Calculated properties

C-type yttrium(III) oxide, Al_Y, charge -1, spin 1/2, on the Y site with 6 O at a mean 2.28 Å, about C1 symmetry, nucleus: Y with 6 O at 2.22 to 2.47 Å, with the most spin by HSE (remark: hardly checked against measurements for such a metal; the orbital term is left out, and may be large; the isotropic part lacks core polarization) -> ⁸⁹Y principal hyperfine coupling constant (smallest in magnitude) -56.8 MHz, intermediate-magnitude principal component of A(⁸⁹Y) -57.6 MHz, largest-magnitude principal value of the ⁸⁹Y hyperfine tensor -66.6 MHz
ordered Hf0.5Zr0.5O2 [Pc, No. 7], Sc_Hf–Y_Hf pair, polar orthorhombic phase, Hf and Zr in alternate (001) planes, charge -1, spin 1/2, about C1 symmetry, nucleus: Y with 7 O at 2.16 to 2.43 Å, part of the defect, 2.43 Å from the atom with the most spin by HSE (remark: this charge is never the stable one; the isotropic part lacks core polarization) -> ⁸⁹Y principal hyperfine coupling constant (smallest in magnitude) -1.38 MHz, intermediate-magnitude principal component of A(⁸⁹Y) -1.44 MHz, largest-magnitude principal value of the ⁸⁹Y hyperfine tensor -7.29 MHz